Simulation summary

H-passivated Ge(100)-(2×1), each dimer atom bonded to one H, reaction Ge-H* + InMe3 → Ge-Me* + InHMe2 (ligand's swap with surface hydrogen), 1.28 nm² cell | transition-state theory on r2SCAN+rVV10 (remark: not checked against measurements) | log10 of the rate of crossing the barrier in s⁻¹ (from the gas at 1 Torr, per free site, 100 °C) -9.7 | log10 of the rate of crossing the barrier in s⁻¹ (from the gas at 1 Torr, per free site, 200 °C) -7.7 | log10 of the rate of crossing the barrier in s⁻¹ (from the gas at 1 Torr, per free site, 300 °C) -6.4 | log10 of the rate of crossing the barrier in s⁻¹ (from the gas at 1 Torr, per free site, 400 °C) -5.4 | log10 of the rate constant of crossing the barrier in s⁻¹ (from the adsorbed state, 100 °C) -3.9 | log10 of the rate constant of crossing the barrier in s⁻¹ (from the adsorbed state, 200 °C) -0.5
As vacancy near the interface of Al2O3 on As-terminated In0.5Ga0.5As(001), 9.7 Å into the In0.5Ga0.5As from interface 1, the upper As-terminated (001) face of In0.5Ga0.5As against Al2O3, at a site bonded to 2 Ga + 2 In | r²SCAN (remark: one site in one model; not converged with the cell's size; the same calculation in HSE06 missed its lab check) | effective correlation energy U (charge 0) -0.06 eV | effective correlation energy U (charge -1) 0.42 eV
MoF5(g) + 5/4 N2H4(g) -> MoN(s) + 3/4 N2(g) + 5 HF(g) | optB88-vdW//rev-vdW-DF2 (remark: this method missed its lab check, putting depositions too far uphill) | electronic reaction energy -0.54 eV | reaction free energy with each gas at 1 bar (200 °C) -2.83 eV | reaction free energy with each gas at 1 bar (300 °C) -3.25 eV | reaction free energy with each gas at 1 bar (400 °C) -3.67 eV
zinc-blende AlSb, Se dopant on a Sb site, in the growth that favours it most, with chemical potentials relative to the elements of -1.65 eV for Se and -0.48 eV for Sb | r2SCAN+rVV10 with HSE06 band edges (remark: not checked against measurements) | formation energy with Fermi level at valence band top (charge +1) -0.12 eV | formation energy with Fermi level at valence band top (charge 0) 1.44 eV | formation energy with Fermi level in mid gap 0.75 eV
fluorinated monoclinic HfO2(001) surface with 7.6 bridging F atoms per nm², C atom (bonded to 3 H and Si, and to Hf of the surface) of intact adsorbed SiMe3(NHSiMe3), coverage 0.95 per nm² | PBEsol ΔSCF on r2SCAN+rVV10 geometries (remark: its lab check passed, but had no case like this; one of several forms of this termination; the surface is metastable, as it has a lower form) | core-level C 1s binding energy (from the vacuum level of the adsorbate-free surface, calibrated to one measured line) 289.55 eV
aqueous oxidation of the Si-Si bond of Si(OH)3-SiH2PH2 (a cluster model of phosphorus-doped silicon) by H2O2, 3 further explicit waters, etchant at 1 mol/L, multistep oxidation | r2SCAN-D4/SMD//B3LYP-D4 (remark: this method missed its lab check; the change with temperature is unreliable) | log10 of the Eyring rate per bond in s⁻¹ (80 °C, 1 mol/L of etchant) 1.9
formation of NiHF(CO)3 from Ni(CO)3 and HF by gas-phase oxidative addition | r2SCAN-D4//ωB97X-D3(BJ) (remark: the same calculation in ωB97M-V missed its lab check on transition metals' reaction enthalpies; the path may end in a higher isomer of the product) | reaction enthalpy at 298 K 89.3 kJ/mol
pristine (0001) facet of Ti, ordered monolayer of the amine C4H11N (R-NH2 → RNH2*, R = butyl), 3.85 molecules per nm², 2 per cell | rev-vdW-DF2 (remark: r2SCAN+rVV10's magnetism here may be an artefact; without spin, though the layer may be magnetic) | number of gauche bonds in the tails 0 per cell | mean number of bonds to the surface 1 per molecule | mean bond length from the molecule's N to the surface's Ti 2.23 Å